According to DFT-LDA, Zr3TiSe2Te6 (space group P2/m, no. 10) (ε_biax = +1% in the (001) plane) has a computed energy band gap of 0.00 eV.